First-principles data

Zn<sub>5</sub>Ca(21-32) surface (P6/mmm, no. 191) was studied in r2SCAN meta-GGA, where its WF equals 3.92 eV. Al<sub>2</sub>Th(100) surface (Fd-3m, no. 227) was studied in r2SCAN meta-GGA, where its WF equals 3.39 eV. Ga<sub>2</sub>Ag<sub>4</sub>Na(111) surface (P4<sub>2</sub>/mnm, no. 136) was studied in r2SCAN meta-GGA, where its WF equals 3.80 eV. Ga<sub>2</sub>MoTi<sub>3</sub>(0001) surface (P-3m1, no. 164) was studied in DFT (PBEsol), where its WF equals 3.60 eV. Within r2SCAN meta-GGA, In<sub>2</sub>Pd<sub>8</sub>Te(113) surface (P4/mmm, no. 123) is found to have a WF of 4.63 eV. Sc<sub>3</sub>CO<sub>2</sub>(131) surface (C2/c, no. 15) was studied in r2SCAN meta-GGA, where its WF equals 1.76 eV. Within r2SCAN meta-GGA, the (10-17) surface of Ho2RuZn3 (R-3m) is found to have a WF of 3.31 eV. Within r²SCAN+rVV10, Sc<sub>2</sub>SiS(100) surface (I4<sub>1</sub>/amd, no. 141) is found to have a WF of 4.13 eV. Within r2SCAN meta-GGA, the (100) surface of Sc7Al3 (Immm) is found to have a WF of 3.64 eV. Ti<sub>3</sub>CrTe<sub>6</sub>(11-20) surface (R-3, no. 148) was studied in r2SCAN meta-GGA, where its WF equals 5.03 eV. Within r2SCAN meta-GGA, Mo<sub>3</sub>W<sub>2</sub>Si<sub>3</sub>(141) surface (Ibam, no. 72) is found to have a WF of 4.39 eV. Within r2SCAN meta-GGA, BiTlTi<sub>6</sub>(221) surface (Pm-3, no. 200) is found to have a WF of 3.73 eV.